1. the reaction Ru(cymene)(chd)* → Ru(cyclo[C(CH(CH3)2)CHCHC(CH2)CHCH])(chd)* + H* on Ru(0001) precovered with 5.7 NH per nm², 1.59 nm² cell, chd: 1,3-cyclohexadiene, cymene: p-cymene: harmonic transition-state theory on rev-vdW-DF2 (remark: this method missed its lab check on clean surfaces' barriers; any barrier to entering the layer is left out; may be too fast, as any rise to the separated fragments isn't counted) log10 γ (reaction probability per gas-phase collision with the surface, no blocking by the layer, 300 °C) -0.9
2. reaction Ru(CO)4* → Ru(CO)3* + CO* on Al-terminated RuAl(100) precovered with 3.7 C2H5 per nm², in-plane cell area 1.07 nm²: harmonic transition-state theory on optB88-vdW//rev-vdW-DF2 (remark: the same calculation in rev-vdW-DF2 missed its lab check on clean surfaces' barriers; the layer rearranges into a higher form than its reference, and a lower one may exist; may be too fast, as any rise to the separated fragments isn't counted) log10 γ (reaction probability per gas-phase collision with the surface, no blocking by the layer, 300 °C) 0.0
3. the reaction CH3CH2OH* → CH3CHOH* + H* on Mo(110) precovered with 1.8 CH2CHCHCH2 per nm², 1.12 nm² cell: harmonic transition-state theory on RPBE//rev-vdW-DF2 (remark: any barrier to entering the layer is left out) log10 γ (reaction probability per gas-phase collision with the surface, no blocking by the layer, 300 °C) -10.8
4. the reaction AlH(CH3)2* → Al(CH3)2* + H* on Al/Sc-terminated Al3Sc(111) precovered with 16.4 Al per nm², 1.16 nm² cell: harmonic transition-state theory on optB88-vdW//rev-vdW-DF2 (remark: the same calculation in rev-vdW-DF2 missed its lab check on clean surfaces' barriers; the barrier may be too high, as the path starts above the reactants' lowest state; counts from the reactant's rearranged layer) log10 of the reaction probability per incident gas molecule at 300 °C 0.0
5. reaction Al(CH3)2Cl* → Al(CH3)2* + Cl* on Al-terminated θ-CuAl2(001) precovered with 2.2 acac per nm², 1.83 nm² cell, acac: acetylacetonate: harmonic transition-state theory on optB88-vdW//rev-vdW-DF2 (remark: the same calculation in rev-vdW-DF2 missed its lab check on clean surfaces' barriers; the layer has a lower arrangement that the search missed; the saddle has no imaginary mode on a rigid slab; the surface itself rearranges; any barrier to entering the layer is left out; may be too fast, as any rise to the separated fragments isn't counted) log10 γ (reaction probability per gas-phase collision with the surface, no blocking by the layer, 300 °C) 0.0
6. the reaction N2H4* → NH2NH* + H* on Rh(111) precovered with 1.3 acac per nm², 1.57 nm² cell, acac: acetylacetonate: harmonic transition-state theory on optB88-vdW//rev-vdW-DF2 (remark: the same calculation in rev-vdW-DF2 missed its lab check on clean surfaces' barriers; any barrier to entering the layer is left out) log10 γ (reaction probability per gas-phase collision with the surface, no blocking by the layer, 300 °C) 0.0
7. TiSi2(111) surface reaction SiH2Cl2* → SiHCl2* + H* (C54 structure, Si-terminated slab, 8.8 at./nm² of preadsorbed Br), in-plane cell area 1.36 nm²: harmonic transition-state theory on r2SCAN+rVV10//rev-vdW-DF2 (remark: the same calculation in rev-vdW-DF2 missed its lab check on clean surfaces' barriers; the layer has a lower arrangement that the search missed; the surface itself rearranges; counts from the reactant's rearranged layer; the top may be too high, as its layer is in a higher form than the reactant's; the search may have missed a lower arrangement of the layer; may include a further rebuilding of the surface; the layer is metastable) log10 γ (reaction probability per gas-phase collision with the surface, no blocking by the layer, 300 °C) -19.1
8. the reaction Si3H8* → SiH3SiHSiH3* + H* on Si-terminated tetragonal MoSi2(112) precovered with 12.1 O per nm², 1.24 nm² cell: harmonic transition-state theory on RPBE//rev-vdW-DF2 (remark: the layer has a lower arrangement that the search missed; the surface itself rearranges; may include a further rebuilding of the surface) log10 γ (reaction probability per gas-phase collision with the surface, no blocking by the layer, 300 °C) -17.3
9. AlH2Cl* → AlH2* + Cl* on Al/Ir-terminated IrAl(110): harmonic transition-state theory on RPBE//rev-vdW-DF2 log10 of the reaction probability per incident gas molecule at 300 °C 0.0
10. SiClI3* → SiI3* + Cl* on Si-terminated TiSi(210) (b < c < a): harmonic transition-state theory on rev-vdW-DF2 (remark: this method missed its lab check on barriers; an earlier saddle may be higher; it probably has a faster way to split; no saddle was found on the path) log10 of the reaction probability per incident gas molecule at 300 °C 0.0
11. reaction Ir(EtCp)(cod)* → Ir(EtCp)* + cod* on Ir(111) precovered with 7.4 O per nm², 1.61 nm² cell, cod: 1,5-cyclooctadiene: harmonic transition-state theory on rev-vdW-DF2 (remark: this method missed its lab check on clean surfaces' barriers; DFT didn't follow the whole path; may be too fast, as any rise to the separated fragments isn't counted) log10 γ (reaction probability per gas-phase collision with the surface, no blocking by the layer, 300 °C) -8.7
12. reaction Al(CH3)2Cl* → Al(CH3)Cl* + CH3* on Al/Co-terminated CoAl(110) precovered with 1.9 (EtCp) per nm², in-plane cell area 1.6 nm²: harmonic transition-state theory on rev-vdW-DF2 (remark: this method missed its lab check on clean surfaces' barriers; may be too fast, as any rise to the separated fragments isn't counted) log10 γ (reaction probability per gas-phase collision with the surface, no blocking by the layer, 300 °C) 0.0
13. Si3H8* → SiH3SiH2* + SiH3* on Si-terminated CoSi2(111): harmonic transition-state theory on rev-vdW-DF2 (remark: this method missed its lab check on barriers) log10 of the reaction probability per incident gas molecule at 300 °C -6.9
14. reaction SiH3N(CH3)2* → SiH2N(CH3)2* + H* on Co/Si-terminated CoSi(100) precovered with 1.3 iPr-amd per nm², 1.56 nm² cell, iPr-amd: N,N'-diisopropylacetamidinate: harmonic transition-state theory on r2SCAN+rVV10//rev-vdW-DF2 (remark: the same calculation in rev-vdW-DF2 missed its lab check on clean surfaces' barriers; the slab's lower magnetic state isn't used; may be too fast, as any rise to the separated fragments isn't counted) log10 γ (reaction probability per gas-phase collision with the surface, no blocking by the layer, 300 °C) 0.0